First-principles data

La3Zn2 in I4/mmm, no. 139 | DFT (PBEsol) | bulk modulus K: 37 GPa